| Formula | Symmetry | Case | Functional | Result |
|---|---|---|---|---|
| Zn2MgTe3 | Cc | antisite Zn on the Te sublattice (Zn_Te), 4a position with (x, y, z) = (0.37, 0.24, 0.63) | r²SCAN+rVV10 with HSE06 band edges | emission width at 300 K (hole capture at charge -1) 0.31 eV |
| Hf0.114Zr0.886S2 | P-3m1 | random alloy | HSE | gaps to the conduction edge at other points (M) 1.84 eV; gaps to the conduction edge at other points (near k = (0, 0.29, 0.26)) 2.03 eV |